crystal, space group, system, method, average outward displacement of the defect's nearest neighbors [Å], maximum displacement of a host atom from its unrelaxed position [Å]
Ga3AlAs4, I-42m, "neutral As-on-Al antisite, 40-atom cell", PBEsol, 0.130, 0.131
CdPb5Te6, No. 2, "neutral antisite tellurium on the lead sublattice (Te_Pb) (site 2 of 3), 24-atom cell", PBE, 0.021, 0.696
zinc germanium diphosphide, No. 115, "neutral antisite phosphorus on the zinc sublattice (P_Zn), 32-atom cell", PBEsol, -0.067, 0.083
cristobalite-type boron arsenate, No. 82, "neutral antisite arsenic on the boron sublattice (As_B), 30-atom cell", PBE, 0.314, 0.795
TiHfSr2O6, No. 87, "neutral antisite hafnium on the titanium sublattice (Hf_Ti), 40-atom cell", PBEsol, 0.077, 0.141
Al2GaInO6, No. 146, "neutral aluminum vacancy (V_Al) (site 1 of 2), 40-atom cell", r²SCAN, 0.260, 0.427
NbVO4, No. 113, "neutral vanadium vacancy (Vac_V), 24-atom cell", PBEsol, 0.166, 0.276
In4As3Sb, Cm, "neutral Sb-on-As antisite (site 2 of 4), 32-atom cell", r²SCAN, 0.121, 0.160
Sb2Se2Te, R-3m, "neutral Sb vacancy, 35-atom cell", PBE+D3(BJ), -0.015, 0.173
AlGaSc2O6, No. 146, "neutral aluminum vacancy (V_Al), 40-atom cell", PBEsol, 0.206, 0.283
Hf2CN, No. 164, "neutral nitrogen vacancy (V_N), 36-atom cell", r²SCAN, 0.056, 0.113
HfTi2N3, P-3m1, "neutral Ti-on-Hf antisite, 24-atom cell", PBE, -0.025, 0.048
1T-TiSe2, P-3m1, "neutral Se vacancy, 27-atom cell", PBE+D3(BJ), 0.284, 0.286
ordered Sn0.75Ge0.25O2, No. 71, "neutral oxygen vacancy (V_O) (site 2 of 3), 24-atom cell", PBE, -0.016, 0.576
MgZnO2, P-3m1, "neutral Mg-on-Zn antisite (site 1 of 2), 48-atom cell", PBEsol, -0.021, 0.026
In3GaSe3S, P3m1, "neutral In vacancy (next to 1 In and 3 Se), 32-atom cell", r²SCAN+D3(BJ), -0.768, 1.250
B2 MnNi, No. 221, "neutral manganese vacancy (V_Mn), 32-atom cell", PBE, -0.014, 0.027
Rb2Mg2SbBi, No. 99, "neutral bismuth vacancy (V_Bi), 24-atom cell", PBE, -0.102, 0.111
WSiC2, No. 156, "neutral antisite silicon on the tungsten sublattice (Si_W) (site 2 of 3), 48-atom cell", r²SCAN, -0.157, 0.163
Cd2Mg2STe3, No. 25, "neutral tellurium vacancy (V_Te) (site 2 of 2), 32-atom cell", r²SCAN, -0.214, 0.872
ordered Hf0.5Ti0.5O2, No. 4, "neutral titanium vacancy (V_Ti), 24-atom cell", PBEsol, 0.188, 0.355
ordered Mg0.5Zn0.5Se, No. 156, "neutral antisite selenium on the zinc sublattice (Se_Zn), 36-atom cell", PBE, 0.212, 0.250
AlCuTa, No. 38, "neutral antisite copper on the aluminum sublattice (Cu_Al) (next to 4 Al, 2 Cu and 6 Ta), 36-atom cell", r²SCAN, -0.019, 0.122
PdPt2, No. 164, "neutral antisite platinum on the palladium sublattice (Pt_Pd), 27-atom cell", PBE, 0.001, 0.007